DFT results

r²SCAN predicts that Cs2MgTiSi2 (space group P-4m2) has a density of 3.47 g/cm³, an energy above competing phases of 221 meV/atom and a cohesive energy of 2.97 eV/atom. optB86b-vdW predicts that Ge1 Pa1 Te1 (space group P4/nmm) has a density of 9.62 g/cm³, an energy above competing phases of 74 meV/atom and a states at Fermi level of 1.21 per eV per atom. r2SCAN+U predicts that Ni3 O16 Zn10 (space group C2/m) has a density of 6.17 g/cm³ and an energy above competing phases of 93 meV/atom. r2SCAN+U predicts that β-Cu2V2O7 (space group C2/c) has a density of 3.85 g/cm³ and an energy above competing phases of -6 meV/atom. Measurements on Cu2V2O7 (C2/c) find a density of 3.869 g/cm³ (β (ziesite), calculated from X-ray cell). r2SCAN+rVV10 predicts that Al2 Bi1 In1 Sb2 (space group Imm2) has a density of 5.41 g/cm³, an energy above competing phases of 32 meV/atom and a cohesive energy of 3.19 eV/atom. optB86b-vdW gives GeSe (space group C2/m) a density of 5.28 g/cm³ and an energy above competing phases of 9 meV/atom. As measured, GeSe (orthorhombic, Pnma) has a density of 5.52 g/cm³. r²SCAN gives Co4 Ga1 Mn1 Si1 V1 (space group I4₁md) a density of 8.06 g/cm³, an energy above competing phases of -6 meV/atom, a cohesive energy of 4.68 eV/atom and a states at Fermi level of 0.27 per eV per atom. r2SCAN+U gives FeGeO3 (space group P-1) a density of 5.11 g/cm³ and an energy above competing phases of 37 meV/atom. r2SCAN+rVV10 predicts that Na2Mg3F8 (space group C2/m) has a density of 2.83 g/cm³, an energy above competing phases of 49 meV/atom and a cohesive energy of 4.71 eV/atom. r2SCAN+rVV10 predicts that Bi2 S2 Sb2 Se5 Te1 (space group Cm) has a density of 6.20 g/cm³, an energy above competing phases of 33 meV/atom and a cohesive energy of 3.02 eV/atom. r2SCAN+U gives F6 Mg1 Mn1 Ni1 (space group P4₂nm) a density of 3.97 g/cm³ and an energy above competing phases of 7 meV/atom. r²SCAN predicts that Au3 H1 Pd1 (space group P3m1) has a density of 15.97 g/cm³, an energy above competing phases of 60 meV/atom and a states at Fermi level of 0.24 per eV per atom. r²SCAN predicts that Al1 K5 O4 (space group Pca2₁) has a density of 2.60 g/cm³, an energy above competing phases of 44 meV/atom and a cohesive energy of 3.76 eV/atom. r²SCAN predicts that Sr2Ti2Ta3Fe4Sb5S2 (space group I-4m2) has a density of 7.85 g/cm³, a cohesive energy of 4.80 eV/atom and a states at Fermi level of 0.064 per eV per atom. r²SCAN predicts that F2 O10 Pb1 Ta3 Te1 Tl1 (space group P2₁2₁2₁) has a density of 7.48 g/cm³, an energy above competing phases of 42 meV/atom and a cohesive energy of 5.86 eV/atom. r²SCAN gives Mn2Al3 (space group I4/mmm) a density of 4.46 g/cm³, an energy above competing phases of 35 meV/atom, a cohesive energy of 3.71 eV/atom and a states at Fermi level of 0.34 per eV per atom. PBEsol predicts that Al3 La4 (space group P6/mmm) has a density of 5.71 g/cm³, an energy above competing phases of 71 meV/atom and a states at Fermi level of 0.89 per eV per atom. r²SCAN predicts that Bi1 In3 Pb1 S8 Tl2 (space group C2/m) has a density of 6.26 g/cm³, an energy above competing phases of 53 meV/atom and a cohesive energy of 3.29 eV/atom. r²SCAN predicts that AgGa2Si2As5 (space group Cc) has a density of 5.03 g/cm³, an energy above competing phases of 51 meV/atom and a cohesive energy of 3.41 eV/atom. r²SCAN predicts that C3 Re1 W2 (space group R32) has a density of 15.94 g/cm³, an energy above competing phases of 41 meV/atom, a cohesive energy of 7.82 eV/atom and a states at Fermi level of 0.23 per eV per atom. r2SCAN+rVV10 predicts that Au6 Ba3 Sb8 Th3 (space group R3) has a density of 9.94 g/cm³, an energy above competing phases of 34 meV/atom and a cohesive energy of 4.44 eV/atom. r²SCAN predicts that B4 Be3 Li1 N1 (space group P6̄m2) has a density of 2.17 g/cm³, an energy above competing phases of -26 meV/atom, a cohesive energy of 5.23 eV/atom and a states at Fermi level of 0.07 per eV per atom. r²SCAN predicts that C4 N5 Nb5 Sc4 (space group P6₃mc) has a density of 6.28 g/cm³, an energy above competing phases of 35 meV/atom, a cohesive energy of 7.10 eV/atom and a states at Fermi level of 0.16 per eV per atom. r²SCAN predicts that LiIn2 (space group Immm) has a density of 5.86 g/cm³, an energy above competing phases of 48 meV/atom, a cohesive energy of 2.35 eV/atom and a states at Fermi level of 0.30 per eV per atom.